DFT results

DD-PBE0 on HSE06 geometries gives an O vacancy complexed with a substitutional Ti impurity at the Zr site in m-ZrO2 (defect charge -1, S = 1/2, O position (3 × Zr, d_avg = 2.09 Å), ~C1 point symmetry) a net unpaired spin on all oxygen atoms combined of 0.07 electrons, a net unpaired spin on all titanium atoms combined of 1.06 electrons and a net unpaired spin on all zirconium atoms combined of -0.13 electrons.